Computed values

C [Fd-3m], Ni on C's site, charge +1, spin 1/2, about C2v symmetry, nucleus: C with 4 C at 1.52 to 1.56 Å, 2.47 Å from the atom with the most spin, mean of 4 alike; DD-PBE0 on HSE06 geometries; ¹³C Fermi contact term a -9.14 MHz; b(¹³C) (where A∥ = a + 2b) 0.75 MHz; net spin within the atom's Voronoi cell -0.001 electrons
4H-SiC, carbon interstitial next to a silicon-on-carbon antisite, 4H polytype, charge +1, spin 1/2, on the quasi-cubic site of C, about Cs symmetry, nucleus: C with 1 C at 1.43 Å and 3 Si at 1.80 to 1.91 Å, part of the defect and with the most spin; HSE06 (remark: this charge is never the stable one); ¹³C Fermi contact term a 68.7 MHz; b(¹³C) (where A∥ = a + 2b) 55.7 MHz; net spin within the atom's Voronoi cell 0.561 electrons; spin-up minus spin-down s occupation in the atom's PAW sphere 0.020 electrons; p-orbital spin population in the atom's PAW sphere 0.308 electrons